Zn2MgS3 (#119), at 2 gigapascals | PET-OMat-S (machine-learned potential) | mean lattice thermal conductivity at 300 K: 15.87 W/(m K) | lattice thermal conductivity across the c axis at 300 K: 17.51 W/(m K) | mean lattice thermal conductivity at 300 K with a single isotope of each element: 16.50 W/(m K)
Mo2Ti2N3 (#139) | r2SCAN | phonon-limited resistivity at 300 K: 24 μΩ cm
AlNaTe2 (#122) | HSE06 | calculated smallest direct gap: 3.135 eV
ZnCdMgO3 (#164), uniaxial strain ε = -3% along [0001] | PBEsol (remark: doubtful) | mean electronic relative permittivity: 5.029 | long-wavelength refractive index (mean over directions): 2.243